Simulation summary

compound & space group & case & theory & remark & result \\
\hline
diamond cubic silicon & - & As$_{Si}$-C$_{i}$ pair, charge 0, spin 1/2, about Cs symmetry, nucleus: Si with 1 C at 1.86 Å and 3 Si at 2.32 to 2.43 Å, 1.86 Å from the atom with the most spin & DD-PBE0 on HSE06 geometries & sensitive to the k-mesh; the isotropic part lacks core polarization & Fermi-contact hyperfine coupling a for silicon-29 27.5 MHz; axial spin-dipolar term b of the ²⁹Si A-tensor (A∥ = a$_{iso}$ + 2b) -0.14 MHz \\
anatase TiO2 with 1 Gd for Ti and 1 interstitial H in 8 formula units & - & lowest arrangement found, stress-free & r²SCAN+rVV10 & this method missed its lab check; these methods wrongly put other TiO2 phases below rutile & energy with the rutile phase taken as zero -6.4 meV per formula unit \\
amorphous mixed oxide of indium, gallium and zinc in the atomic proportions 1:3:6 & - & Ga atom (bonded to 4 O; to 5 O without the defect; 2.27 Å from the defect) at an O vacancy (charge +2; the missing O was bonded to 2 In, 1 Ga and 1 Zn; nearest metals In at 2.0 Å, Zn at 2.2 Å, Ga at 2.3 Å, In at 2.7 Å and Zn at 3.3 Å) & DFT-r2SCAN & such values missed their lab check; a learned potential made the glass; includes a lasting rearrangement of the glass & C_Q (e²qQ/h) of ⁷¹Ga 24.0 MHz; asymmetry parameter η of the electric field gradient tensor 0.56 \\
clean tungsten (110) surface & - & reaction HfCp(NMe2)3 → Hf(C5H5)(NMe2)2* + NMe2* (HfCp(NMe2)3 = (cyclopentadienyl)tris(dimethylamido)hafnium) at a full inhibitor layer of benzenethiol (bound by PhSH → C6H5* + S* + ½ H2; 2.0 per nm²), at a gas pressure of 10 Pa, in a 1.48 nm² simulation cell & transition-state theory on rev-vdW-DF2//r²SCAN+rVV10 & not checked against measurements; the inhibitors move aside, over an unknown barrier; with estimated vibrations & log10 of the forward rate constant from the adsorbed state (s⁻¹) at 250 °C -14.4 \\
inverse spinel zinc orthostannate & P4$_{1}$22, No. 91 & Pb$_{Zn}$ center, 4c Wyckoff site, 4 O neighbors, mean distance 1.99 Å & DFT-HSE06 & a further charge may be stable & most positive thermodynamically stable charge state 2 e; lowest stable defect charge state 0.00 e \\
Cu replacing Si at the Σ5 (310) symmetric tilt boundary about [001] in fluorite-structured NiSi$_{2}$ & - & solute swapped for a Si atom 2.1 Å from the plane of the boundary, one per 0.92 nm² of boundary area & DFT-r2SCAN & not checked against measurements & segregation energy relative to a substitutional site in bulk NiSi$_{2}$ (negative = favorable segregation) 0.40 eV \\
tungsten trioxide (WO$_{3}$) & P2$_{1}$/c, No. 14 & As$_{i}$ center & DFT-HSE06 & - & distance between As and its nearest neighbor O in the +3 charge state 1.84 Å \\
MoF⁺ + F dissociation pathway of isolated MoF$_{2}$⁺ & - & - & ωB97M-V//ωB97X-D3(BJ) & not checked against measurements & E$_{diss}$ at 0 K 4.45 eV \\
Sn-substituted β-Ga$_{2}$O$_{3}$ (C2/m, Sn on Ga sites, Sn/(Sn+Ga) = 8.33 at.%, 3.2×10²¹ cm⁻³) & - & neutral dopant in a periodic supercell, site coordinated by 6 O, undoped r2SCAN lattice parameters, C$_{s}$ site symmetry, without SOC & HSE06 on r²SCAN geometries & this method missed its lab check & calculated shift in bandgap energy from the undoped to the doped crystal (host-like band edges) -0.424 eV \\
Li-Si co-doped wurtzite GaN with 2.08% Li and 4.17% Si on the cation sites & - & unstressed, disorder represented by a single Ga$_{45}$Si$_{2}$LiN$_{48}$ quasirandom cell & DFT (LDA) & not checked against measurements & a lattice parameter 3.144 Å; lattice constant c 5.123 Å \\
the gas-phase reaction P(OtBu)3 + H2O → P(OH)(OtBu)2 + tBuOH & - & - & ωB97M(2)//PBE0-D3(BJ) & not checked against measurements; the barrier from the reactants' complex may be much higher & one-step barrier height in enthalpy at 298 K with respect to the free reactants 174.5 kJ/mol \\
gaseous ZnCl2(PMe3) & - & name: dichloro(trimethylphosphine)zinc & binary-encounter-Bethe (BEB) theory on Hartree-Fock orbitals with an ωB97M-V threshold & not checked against measurements & σ$_{ion}$ (total, electron impact, 10 eV) 0.0750 Å²; σ$_{ion}$ (total, electron impact, 12 eV) 0.650 Å²; σ$_{ion}$ (total, electron impact, 15 eV) 2.88 Å²; σ$_{ion}$ (total, electron impact, 20 eV) 7.31 Å²; σ$_{ion}$ (total, electron impact, 30 eV) 13.8 Å²; σ$_{ion}$ (total, electron impact, 50 eV) 19.3 Å² \\
an isolated pair of neutral Ni and Pt atoms & - & lowest electronic state found, relative to the separate atoms & scalar-relativistic LDA & not checked against measurements & two-body interaction energy at 0.35 Å separation 7689.9 eV; two-body interaction energy at 0.4 Å separation 5205.2 eV; two-body interaction energy at 0.45 Å separation 3650.6 eV; two-body interaction energy at 0.5 Å separation 2625.4 eV; two-body interaction energy at 0.6 Å separation 1391.1 eV; two-body interaction energy at 0.7 Å separation 753.0 eV \\
CNH$_{2}$* → CNH* + H* on Al/Rh-terminated RhAl(110) & - & - & r²SCAN+rVV10//rev-vdW-DF2 & not checked against measurements & reaction energy for separately adsorbed reactants and products -0.16 eV \\
alpha-alumina & - & Si$_{Al}$ center, global-minimum configuration found for each charge state & DFT-HSE06 & not checked against measurements & relaxation volume of the defect with charge -1, electron chemical potential at the VBM 9.3 Å³; relaxation volume for q = -1, E$_{F}$ at the CBM 1.1 Å³; formation energy shift per percent of tensile biaxial (001) strain, q = -1, at E$_{F}$ = E$_{V}$ -375 meV/%; strain coefficient of the formation energy for uniaxial stress along [100], tension positive, charge state q = -1, E$_{F}$ = VBM -131 meV/% \\
a-Si$_{3}$N$_{4}$ surface bearing 4.3 NH$_{2}$ groups and 4.3 NH groups per nm² & - & reaction N-H* + HfCp(NMe2)3 → N-Hf(C5H5)(NMe2)2* + HNMe2 (HfCp(NMe2)3 = (cyclopentadienyl)tris(dimethylamido)hafnium) at a full inhibitor layer of methanesulfonic acid (bound by MeSO3H + NH2* → CH3SO3* + NH3; 3.4 per nm²), at a gas pressure of 10 Pa, in a 1.16 nm² simulation cell & transition-state theory on optB88-vdW//r²SCAN+rVV10 & not checked against measurements; a spectator ligand has slipped on or left its metal; from a constrained structure, not a true saddle; its edge-sharing tetrahedra may be unusually reactive; one patch of a glass that a learned potential made; the slab has a lower form; with estimated vibrations & log10 of the net rate per site in s⁻¹ at 150 °C, ignoring competing reactions -23.6; log10 of the net rate per site in s⁻¹ at 250 °C, ignoring competing reactions -19.9; log10 of the net rate per site in s⁻¹ at 350 °C, ignoring competing reactions -17.4 \\
Hf(NMe2)4 adsorbed on Ru(0001), with a full layer of H in fcc hollows & - & undissociated, 0.99 molecules/nm² & r²SCAN+rVV10 & not checked against measurements; partly dissociated, with a bond stretched by over 18%; a bond of the surface opens & adsorption energy, negative when adsorption is favourable -1.61 eV \\
cation-codoped polar orthorhombic HfO$_{2}$ containing Sc (12.5% of cation sites) and Ta (12.5% of cation sites) & - & zero external stress, single Hf$_{24}$Sc$_{4}$Ta$_{4}$O$_{64}$ SQS cell, lowest-lying free (unconstrained) switching path found, 32-f.u. cell & HSE06 on r²SCAN+rVV10 geometries & - & calculated E$_{g}$ (at the transition state) 5.24 eV \\
gaseous BiMe2(NEt2) & - & - & PBE0-D3(BJ) & - & dipole moment μ 0.80 D; HOMO energy level -5.56 eV; calculated frontier orbital energy gap 5.19 eV; zero-point vibrational energy (ZPVE) 551.4 kJ/mol; entropy at 298 K and standard pressure 478 J/(mol K); harmonic wavenumber of the strongest infrared band 2992 1/cm \\
methylated amorphous SiO2 (a model of SiOCH), with 2.8 Si-CH3 and 1.4 OH per nm² & - & reaction O-H* + SiMe(NMe2)3 → O-SiMe(NMe2)2* + HNMe2 (SiMe(NMe2)3 = tris(dimethylamino)(methyl)silane), 1.45 nm² cell & r²SCAN+rVV10 & not checked against measurements; one patch of a glass that a learned potential made; the slab may have a lower form & reaction energy with the products still adsorbed, referenced to the separated reactants -1.54 eV; reaction energy from the separated reactants to the separated products -1.15 eV; E$_{des}$ of the gaseous product 0.38 eV \\
4H-SiC & P63mc & Sc on Si's site, in its lowest form at each charge & DFT-r2SCAN & not checked against measurements & minimum principal component of the elastic dipole tensor for q = 0 (positive = expansive) 9.7 eV; P$_{2}$ (q = 0), elastic dipole tensor eigenvalue with P$_{1}$ ≤ P$_{2}$ ≤ P$_{3}$ (positive for expansion) 14.2 eV; largest principal value of the elastic dipole tensor in charge state 0 (positive for lattice expansion) 15.5 eV \\
clean (100) surface of TiN & - & C atom (in C5H5; bonded to H and 2 C, and to Ti of the surface; one of 2 alike) of the adsorbed product of the step RuCp2 → Ru(C5H5)* + C5H5*, θ = 0.86 nm⁻² & r²SCAN on r²SCAN+rVV10 geometries & the product may have lower forms & Q$_{Bader}$ of C (ground state) -0.20 e; Bader charge of C with the core hole (hole charge included) -1.27 e; screening electrons gained by the adsorbate with the core hole (Bader count, which overstates charge transfer) 0.57 \\
adsorbed SiH$_{3}$I on Si–Ti-terminated C54-TiSi$_{2}$(131) (lattice constants ordered a < b < c) & - & - & optB88-vdW//rev-vdW-DF2 & the same calculation in rev-vdW-DF2 missed its lab check; some starts fell apart, so it may be short-lived & surface binding energy of the adsorbate, E$_{b}$ (negative if bound) -1.70 eV; energy of formation from SiH$_{4}$(g), HI(g) and H$_{2}$(g) -2.37 eV \\
gaseous Pt(SiH2CH3)(MeCp)(CH3)2 & - & - & ωB97X-D3(BJ) & - & total dipole moment 2.06 D \\
an O vacancy with 2 N in place of 2 O beside it near the interface of amorphous SiO2 on amorphous InGaZnO4 & - & 1.2 Å into the amorphous InGaZnO4 from interface 2 & DFT-HSE06 & one site in one model; a metastable level; the glass itself may hold the carrier; this method missed its lab check & E(-1/-2) − E$_{V}$, with E$_{V}$ of amorphous InGaZnO$_{4}$ 2.39 eV \\
gas-phase reaction SiH2F2 → SiHF + HF & - & - & RPBE//PBE0-D3(BJ) & the same calculation in ωB97M-V missed its lab check on main-group barriers & activation enthalpy ΔH‡ at 298 K, one step 326.1 kJ/mol \\
gaseous Ti(OMe)4 & - & name: tetramethoxotitanium & binary-encounter-Bethe (BEB) theory on Hartree-Fock orbitals with an ωB97M-V threshold & not checked against measurements; Hartree-Fock's electronic state may differ from DFT's & maximum total electron-impact ionization cross section 20.3 Å²; energy of the electron-impact ionisation cross-section maximum 86 eV \\
solid Ni(C4H10O2PS2)2 (C4H10O2PS2 has SMILES CCOP(=S)([S-])OCC) & - & molecular crystal, space group P21/c, Z = 2 in the primitive cell & rev-vdW-DF2 & this method missed its lab check on differences between like compounds; this functional's sublimation energies depend on the pseudopotentials & energy of sublimation in the static-lattice approximation 161.1 kJ/mol; solid-to-gas enthalpy change at 298 K 157.7 kJ/mol; E$_{coh}$ (relative to isolated molecules at the in-crystal geometry) 163.9 kJ/mol; negative of the intramolecular strain energy in the crystal -2.8 kJ/mol \\
gas-phase dissociative electron attachment e⁻ + ZnEt(NHMe) → ZnEt + NHMe⁻ & - & - & B2GP-PLYP-D3(BJ)//ωB97X-D3(BJ) & not checked against measurements & E$_{th}$ (thermochemical, 0 K) 2.81 eV \\
decomposition RhF$_{5}$* → RhF$_{4}$* + F* over MnP-structured RhSi (011), Si termination, axes b < a < c & - & - & harmonic transition-state theory on optB88-vdW//rev-vdW-DF2 & the same calculation in rev-vdW-DF2 missed its lab check on barriers; the saddle is mainly another motion than the bond's breaking; further bonds break past the saddle & log10 of the forward rate constant in s⁻¹ at 200 °C 11.8; log10 of the forward rate constant in s⁻¹ at 300 °C 11.9; log10 of the forward rate constant in s⁻¹ at 400 °C 12.0; common logarithm of the rate constant of the back reaction in s⁻¹ per site, at 300 °C and unit coverages -8.1 \\
clean (111) surface of platinum & - & one impact of a neutral 6.8 eV Xe atom, θ$_{i}$ = 45° from the normal, impact parameters b$_{1}$ = 1.59 Å and b$_{2}$ = 1.69 Å (both top-layer Pt), T$_{s}$ = 0 K, depth = 0 at the topmost host atom, negative above & r²SCAN molecular dynamics & one trajectory, not a mean & kinetic energy (KE) of the substrate atoms at a simulation time of 395.2 fs 1.25 eV \\
short-circuited CoSi$_{2}$(001)/Hf$_{0.5}$Zr$_{0.5}$O$_{2}$(001)/CoSi$_{2}$(001) capacitor with a ferroelectric Pca2_1 film and Si-terminated electrodes & - & 12 cation planes thick, ordered alloy, fluorite-type CoSi2 strained to fit the film, abrupt single-domain model, polarization counted from cubic fluorite, planes counted from the interface that the polarization points away from & r²SCAN+rVV10 & not checked against measurements; the electrode is strained by up to 5.1% & out-of-plane polar shift between the cation and anion sublattices at cation layer 8 0.29 Å; out-of-plane polar shift between the cation and anion sublattices at cation layer 9 0.29 Å; out-of-plane polar shift between the cation and anion sublattices at cation layer 10 0.30 Å; out-of-plane polar shift between the cation and anion sublattices at cation layer 11 0.28 Å \\